[r2SCAN ΔSCF on r2SCAN+rVV10 geometries] Ru(0001), with a quarter layer of O in hcp hollows (2×2), surface Ru atom (bonded to 9 Ru, and to C of the adsorbate; 1.2 Å below the adsorbate-free surface's top heavy atom; one of 2 alike) beside reacted GaMe3 (split into CH3Ga (on Ru) and 2 × CH3 (on Ru)), coverage 0.99 per nm² (remark: its lab check passed, but had no case like this; other products may be lower): binding energy E_b of the ruthenium 3d5/2 level with respect to the Fermi energy after calibration to one experimental line = 279.63 eV, Ru 3d5/2 CLS relative to the substrate component = -0.37 eV, ΔBE_initial(Ru 3d5/2) vs. substrate peak = -0.32 eV, final-state term of ΔE_B(Ru 3d5/2) relative to the substrate peak = -0.05 eV